With r2SCAN+rVV10, we obtain for Ta$_8$W$_3$Re$_5$S$_2$ in #99 an E$_f$ of -0.46 eV per atom.
Calculations on K$_2$Ru(NO)(NO$_2$)$_2$Cl$_3$ in #11 with r2SCANh yield a net magnetization of 0.00 μB per atom.